Computed values

Compound  Symmetry  Functional  Density [g/cc]  E_hull (compound itself excluded from the hull) [meV/atom]  Cohesive energy per atom [eV per atom]
Bi4Si3Se12  I-43d  DFT-r2SCAN  5.53  180  3.11